First-principles data

compound; case; method; result
transition state of the gas-phase reaction SiCl(CH3)3 + cyclo[NHSiH2NHSiH2] → Si(CH3)3(cyclo[NSiH2NHSiH2]) + HCl; "singlet path; second reactant: a molecular model of a silazane ring of two Si; surface modeled: silicon nitride"; ωB97X-D3(BJ); "H-Cl distance (forming bond) 2.17 Å; H-Cl Mayer bond order (forming bond) 0.10"
reactant adduct in the vapor-phase protolysis step CuCl + CH₃OH → Cu(CH₃O) + HCl; spin multiplicity 1; ωB97X-D3(BJ); "H-Cl distance (bond that the reaction forms) 4.53 Å; H-Cl Mayer bond order (bond that the reaction forms) 0.00"